Computed values

compound & space group & theory & result \\
\hline
LaNi3CuZn & P2/m & r2SCAN meta-GGA & (ρλ)_max (worst transport axis) 29.8 ×10⁻¹⁶ Ω m² \\
TiCo$_3$B$_2$ & P6/mmm & r2SCAN meta-GGA & (ρλ)_max (worst transport axis) 27.3 ×10⁻¹⁶ Ω m² \\
K$_3$LaTh$_2$Te$_6$ & C2/m & r2SCAN+rVV10 & (ρλ)_max (worst transport axis) 111 ×10⁻¹⁶ Ω m² \\
La3Ir2Sn7 & Cmmm & r2SCAN meta-GGA & (ρλ)_max (worst transport axis) 47.3 ×10⁻¹⁶ Ω m² \\
Cu$_{11}$Ga$_9$ & P2/m & r2SCAN meta-GGA & (ρλ)_max (worst transport axis) 19.7 ×10⁻¹⁶ Ω m² \\
RuSi & Pnma & r2SCAN meta-GGA & (ρλ)_max (worst transport axis) 15.1 ×10⁻¹⁶ Ω m² \\
Nb$_4$InC$_2$O & P$\bar{6}$m2 & r2SCAN meta-GGA & (ρλ)_max (worst transport axis) 53.5 ×10⁻¹⁶ Ω m² \\
Mg$_2$Hf$_3$Zn$_2$ & Cmmm & r2SCAN meta-GGA & (ρλ)_max (worst transport axis) 34.0 ×10⁻¹⁶ Ω m² \\
Mn$_2$Fe$_5$SiB$_2$ & P4/mbm & r2SCAN meta-GGA & (ρλ)_max (worst transport axis) 38.4 ×10⁻¹⁶ Ω m²; spin polarization of the current -14 % \\
La$_5$AgSn$_3$ & P6$_3$/mcm & r2SCAN meta-GGA & (ρλ)_max (worst transport axis) 98.3 ×10⁻¹⁶ Ω m²; spin polarization of the current 80 % \\
Y$_4$Rh$_2$Pt & R$\bar{3}$m & r2SCAN meta-GGA & (ρλ)_max (worst transport axis) 18.3 ×10⁻¹⁶ Ω m² \\
CaMg$_5$Ga$_2$ & Immm & r2SCAN meta-GGA & (ρλ)_max (worst transport axis) 18.7 ×10⁻¹⁶ Ω m² \\
SrNi$_2$Rh & R$\bar{3}$m & r2SCAN meta-GGA & (ρλ)_max (worst transport axis) 101 ×10⁻¹⁶ Ω m²; spin polarization of the current 55 % \\
Pt$_{12}$Ga$_3$Sb & P4/mmm & r2SCAN meta-GGA & (ρλ)_max (worst transport axis) 62.8 ×10⁻¹⁶ Ω m² \\
Pd$_8$Cu$_2$Ag & C2/m & r2SCAN meta-GGA & (ρλ)_max (worst transport axis) 14.5 ×10⁻¹⁶ Ω m²; spin polarization of the current 11 % \\
Zr$_2$Cu$_2$Ga & Immm & r2SCAN meta-GGA & (ρλ)_max (worst transport axis) 15.6 ×10⁻¹⁶ Ω m²; spin polarization of the current 8 % \\